Ni<sub>5</sub>Pt<sub>3</sub>Mn<sub>2</sub> (P4/mmm) by DFT (PBEsol) => energy of formation -0.03 eV/atom
Ba<sub>2</sub>STe (Pmmn) by PET-OMAD-S (machine-learned potential) => energy of formation -1.90 eV/atom
Pt<sub>3</sub>Si (Pnma) by r2SCAN+rVV10 (remark: doubtful: it includes the strain energy of another functional's geometry) => energy of formation -0.52 eV/atom; vs measured: Pt3Si (phase not stated): formation enthalpy = -210.9 kJ/mol
BiFr<sub>2</sub>F<sub>6</sub> (P-3m1) by r2SCAN+SOC (remark: doubtful: it includes the strain energy of another functional's geometry) => energy of formation -2.55 eV/atom
InAl3P3Sb (Pm) by DFT (PBEsol) => energy of formation -0.31 eV/atom
Pt4Cu5 (I4/mmm) by r2SCAN meta-GGA => energy of formation -0.11 eV/atom
Sn<sub>2</sub>Ga<sub>2</sub>In<sub>3</sub> (C2/m) by HSE06 hybrid DFT (remark: doubtful: it includes the strain energy of another functional's geometry) => energy of formation 0.07 eV/atom
W2Al5 (P4/mbm) by HSE06 hybrid DFT (remark: doubtful: it includes the strain energy of another functional's geometry) => energy of formation -0.10 eV/atom
In2PSb (Amm2) by DFT (PBEsol) => energy of formation 0.04 eV/atom
BaSrSnO4 (Cmcm) by DFT (PBEsol) => energy of formation -2.49 eV/atom
Sc<sub>4</sub>N<sub>2</sub>Se<sub>3</sub> (C2/m) by HSE06 hybrid DFT => energy of formation -1.95 eV/atom
AlGaInTe<sub>4</sub> (I-4) by PET-OMAD-S (machine-learned potential) => energy of formation -0.25 eV/atom